Simulation summary

At the HISS + transition-state theory with r2SCAN prefactors level, interstitial H in amorphous In2O3 (remark: a learned potential made the glass; the activation energy is too high, to judge by measurements) shows a std. dev. over samples of the defect's diffusion activation energy, q = +1, 100–400 °C of 0.16 eV.